Compound, Space group, Functional, ΔV/V (AFQMC − DFT) [%]
SnInAu2ThY, P-4m2, AFQMC on the volume (against r2SCAN), -2.5